r2SCAN+rVV10 run on (001)-oriented anatase TiO₂ after surface hydroxylation (4.7 × 10¹⁴ terminal OH groups/cm²), Ti atom (in C12H30N3Ti; bonded to 3 N, and to O of the surface) of the adsorbed product of the step O-H* + Ti(NEt2)4 → O-Ti(NEt2)3* + HNEt2, adsorbate coverage of 0.78 per nm² (remark: the real surface's full reconstruction is left out; the product may have lower forms) finished: shortest Ti-N bond distance = 1.88 Å, longest Ti–N bond = 1.89 Å, Ti–O(surf) bond length = 1.97 Å, height above the topmost non-hydrogen atom of the adsorbate-free surface = 2.0 Å
r2SCAN+rVV10 run on bare TiN (100) substrate, surface Ti atom (bonded to 5 N, and to I of the adsorbate; level with the adsorbate-free surface's top heavy atom; one of 4 alike) beside intact adsorbed SiI4, adsorbate coverage of 0.86 per nm² (remark: partly dissociated, with a bond stretched by over 18%; at best metastable, as a reacted form is lower) finished: shortest Ti-N bond distance = 2.11 Å, longest Ti–N bond = 2.13 Å, r(Ti_surf–I_ads) = 2.85 Å